First-principles data

Within r²SCAN+rVV10 and r²SCAN, Sr4OI6 (P63mc) is found to have a single-crystal elastic constant C11 of 48.5 GPa, a single-crystal elastic constant C12 of 21.6 GPa, a single-crystal elastic constant C13 of 18.6 GPa, a single-crystal elastic constant C33 of 46.9 GPa and a single-crystal elastic constant C44 of 12.4 GPa.